Computed values

compound  space group  case  theory  result
HfWTi2Si4  Pmm2  -  MS-B86bl  density of states N(E) averaged over approximately EF ± 0.2 eV 0.431 states/eV per atom
Sn₂Ge₅Se₃Te₄  Cm  ε_biax = +3% in the (100) plane  PBEsol  energy relative to the unstrained structure 13.72 meV/atom; ⟨σ∥⟩ (tension positive) 2.639 GPa